Calculated properties

cubic BaF2 (barium fluoride) [Fm-3m, no. 225], fluorite lattice, pulled along [100], free to deform laterally and in shear | r2SCAN (remark: past the first instability in r2SCAN) | spacing of the F-F neighbours stretched most by the load at 17.5% strain in tension: 3.639 angstrom | spacing of the F-F neighbours stretched most by the load at 20% strain in tension: 3.717 angstrom | spacing of the F-F neighbours stretched most by the load at 22.5% strain in tension: 3.794 angstrom | spacing of the F-F neighbours stretched most by the load at 25% strain in tension: 3.872 angstrom | spacing of the F-F neighbours stretched most by the load at 27.5% strain in tension: 3.949 angstrom | spacing of the F-F neighbours stretched most by the load at 30% strain in tension: 4.026 angstrom